First-principles data

DFT (r2SCAN) gives a (31-1) slab of potassium hexachlororuthenate(IV) (K2RuCl6) (C2/m) (remark: perhaps lowered by a distortion) a surface energy of 0.12 J/m2.

DFT (r2SCAN) gives a Ti2TaC2(131) slab (C2/c) a surface energy of 2.12 J/m2.

DFT (r2SCAN) gives a HfZr2Co9(02-21) slab (R-3m) a surface energy of 2.27 J/m2.

DFT (r2SCAN) predicts that a Ca5Nb4O15(01-12) slab (P-3c1) has a surface energy of 1.10 J/m2.